First-principles data

GFN1-xTB (tight binding) gives monoclinic AuCuAgI2Br2 (space group C2, #5) (remark: doubtful: it relaxed to a cell whose proportions differ from the given one's by over 8%) a density of states N(E) averaged over approximately EF ± 0.4 eV of 1.491 states/eV per atom. GGA-PBEsol gives trigonal Ga2NbZr3C2 (space group P3m1, #156) a density of states N(E) averaged over approximately EF ± 0.4 eV of 0.374 states/eV per atom. r²SCAN predicts that Li5MnPt6 (space group Immm) (remark: not the ground state) has a density of states N(E) averaged over approximately EF ± 0.4 eV of 0.386 states/eV per atom, a DOS spin polarization near EF of 7.17 %, a VRH shear modulus G of 48.27 GPa, a Hill-averaged Young's modulus of 126.6 GPa, a largest on-site spin moment of 4.072 μ_B and a Poisson's ratio (Voigt–Reuss–Hill average) of 0.311. GFN1-xTB (tight binding) predicts that Nb2MoWS6Se2 (space group P1) (-1% biaxial strain in the (001) plane) has a density of states N(E) averaged over approximately EF ± 0.4 eV of 0.569 states/eV per atom, a strain energy of 0.463 meV atom⁻¹ and an average in-plane stress (σxx + σyy)/2 (tensile > 0) of -1.149 GPa.